According to transition-state theory on HSE06-D3(BJ)//r2SCAN+rVV10 with a ωB97M-V cluster correction, the reaction Si-O-H* + SiCl4 → Si-O-SiCl3* + HCl (next cycle's ligand exchange; following O-H* + SiCl4 → O-SiCl3* + HCl and then O-SiCl3* + H2O → O-SiCl2(OH)* + HCl and then O-SiCl2(OH)* + H2O → O-SiCl(OH)2* + HCl and then O-SiCl(OH)2* + H2O → O-Si(OH)3* + HCl; the grafted Si is bonded to one O of the surface) on (101) surface of α-cristobalite SiO2 with 4.9 Q³ silanols per nm² (in-plane supercell area of 1.63 nm²) (remark: r2SCAN+rVV10 missed its lab check on barriers; a higher saddle may lie on the way) has a log10 of the barrier-crossing rate in s⁻¹ per vacant site from the gas phase at 100 °C and 1 Torr of -4.7, a log10 of the barrier-crossing rate in s⁻¹ per vacant site from the gas phase at 200 °C and 1 Torr of -3.6, a log10 of the barrier-crossing rate in s⁻¹ per vacant site from the gas phase at 300 °C and 1 Torr of -2.8, a log10 of the barrier-crossing rate in s⁻¹ per vacant site from the gas phase at 400 °C and 1 Torr of -2.2, a base-10 log of the elementary-step rate constant, in s⁻¹, from the adsorbed initial state at 100 °C of 0.1 and a base-10 log of the elementary-step rate constant, in s⁻¹, from the adsorbed initial state at 200 °C of 2.5.

At the transition-state theory on HSE06-D3(BJ)//r2SCAN+rVV10 level, the reaction O-H* + SiMeCl3 → O-SiMeCl2* + HCl (first ligand exchange) on hydroxylated α-Al2O3(0001), with 15.3 bridging OH per nm² (1.37 nm² cell) (remark: r2SCAN+rVV10 missed its lab check on barriers) shows a log10 of the barrier-crossing rate in s⁻¹ per vacant site from the gas phase at 100 °C and 1 Torr of -5.1, a log10 of the barrier-crossing rate in s⁻¹ per vacant site from the gas phase at 200 °C and 1 Torr of -3.9, a log10 of the barrier-crossing rate in s⁻¹ per vacant site from the gas phase at 300 °C and 1 Torr of -3.1, a log10 of the barrier-crossing rate in s⁻¹ per vacant site from the gas phase at 400 °C and 1 Torr of -2.5, a base-10 log of the elementary-step rate constant, in s⁻¹, from the adsorbed initial state at 100 °C of -1.2 and a base-10 log of the elementary-step rate constant, in s⁻¹, from the adsorbed initial state at 200 °C of 1.7.